* WN(10-12)/Pb$_2$ZrTiO$_6$(110) [perovskite (100)] contact: r2SCAN+rVV10 with HSE06 band edges (remark: this method failed a lab check: a barrier's change between two metals on one substrate) Schottky barrier to the valence band 2.86 eV
* ReZr on amorphous HfO2: r2SCAN with HSE06 band edges (remark: a learned potential made the glass; doubtful) Schottky barrier to the valence band 4.32 eV
* 4H-SiC–a-Sc$_{0.8}$Al$_{0.2}$O$_{1.5}$ interface: r2SCAN with hybrid band edges (remark: a learned potential made the glass) valence band step from Sc$_{0.8}$Al$_{0.2}$O$_{1.5}$ to 4H-SiC 2.12 eV
* La$_3$Ni/a-HfO$_2$: r2SCAN with HSE06 band edges (remark: a learned potential made the glass; doubtful) Schottky barrier to the valence band 4.52 eV